Calculated properties

Calculations on GeVMoO6 in #7 with r2SCAN+U and HSE06 yield an elastic constant (C46) of 5.2 GPa. Calculations on TaMnCoAl in #216 with r²SCAN yield an elastic constant (C11) of 419 GPa, an elastic constant (C12) of 134 GPa and an elastic constant (C44) of 148 GPa.